Computed values

CaPb3 [Pm-3m, No. 221]; MACE-MPA-0 (machine-learned potential); compression modulus: 36 GPa
In3AlP2As2 [R3m, No. 160]; GGA-PBE; compression modulus: 58 GPa
beta-lithium gallate; GGA-PBEsol; compression modulus: 90 GPa
w-boron nitride; GGA-PBEsol; compression modulus: 388 GPa [observed: bulk modulus = 400 GPa (wurtzite, 300 K)]